DFT results

Formula & Method & Breaking W-C bond distance at the TS [Å] & r(C···H) of the newly forming bond in the transition structure [Å] & Magnitude of the imaginary frequency at the transition state in the rigid-slab approximation [cm^-1] & Bader charge on the adsorbate in the transition state (net) [e] & ZPE correction to the forward barrier [eV] \\
\hline
elementary step WO2(C2H5)Cl* + H* → WO2Cl* + C2H6* on W(110) & rev-vdW-DF2 & 2.35 & 1.56 & 890 & -1.64 & -0.03 \\